DFT results

Task: estimate the r2SCAN meta-GGA result for Y3Co7B2 (R-3m).
Answer: plasma frequency 1.57 eV, rms Fermi velocity 2.08 ×10⁵ m/s, resistivity times mean free path 45.0 ×10⁻¹⁶ Ω m², lowest plasma frequency 1.43 eV, highest plasma frequency 1.82 eV and resistivity times mean free path along best axis 35.9 ×10⁻¹⁶ Ω m²

Q: What does r2SCAN meta-GGA give for Cu3InO6 (Cmmm)?
A: The elastic constant (C44) is 42.3 GPa, the elastic constant (C55) is 64.2 GPa and the elastic constant (C66) is 100 GPa.

Q: What does r2SCAN meta-GGA give for Sr3Al2Ge4 (C2/m)?
A: The mean Bader charge (Sr) is 1.34 e, the mean Bader charge (Al) is 1.07 e and the mean Bader charge (Ge) is -1.54 e.

Task: estimate the r²SCAN+U result for MgV4O8 (C2).
Answer: hole mass (at 17° from the normal to the ab plane) 20 m_e, hole mass (along b) 25 m_e and hole mass (at 17° from a) 46 m_e

Q: What does r2SCAN meta-GGA give for Er2RhSi3 (P63/mmc)?
A: The states at the Fermi level per eV per atom of its element (Er 5d) is 0.33, the states at the Fermi level per eV per atom of its element (Rh 4d) is 0.27 and the states at the Fermi level per eV per atom of its element (Si 3p) is 0.14.

Task: estimate the r2SCAN meta-GGA result for Nb2RuPt6 (C2/m).
Answer: field gradient Vzz (Nb) 1.78 ×10²¹ V/m², field gradient's asymmetry (Nb) 0.90, quadrupole coupling size (Nb) 13.8 MHz, highest NQR line (Nb) 2.14 MHz, field gradient Vzz (Ru) -5.31 ×10²¹ V/m² and field gradient's asymmetry (Ru) 0.33

Q: What does r2SCAN meta-GGA give for Pt3Sn2Sb (Cmcm)?
A: The elastic constant (C44) is 51.3 GPa, the elastic constant (C55) is 51.6 GPa and the elastic constant (C66) is 30.2 GPa.

Task: estimate the r2SCAN meta-GGA result for Rb2Ga2Sb2O7 (P-3m1).
Answer: electrons per atom (filled shells, Rb 4p) 6.0, band centre from the valence band top (filled shells, Rb 4p) -8.98 eV, electrons per atom (filled shells, Ga 4s) 0.5, band centre from the valence band top (filled shells, Ga 4s) -5.47 eV, electrons per atom (filled shells, Ga 4p) 0.8 and band centre from the valence band top (filled shells, Ga 4p) -3.09 eV